Simulation summary

compound; system; method; remark; valence band maximum below the vacuum level [eV]
Cu₂WS₂Se₂; isolated sheet, ε_biax = +1.6% in plane; PBE; doubtful; 5.6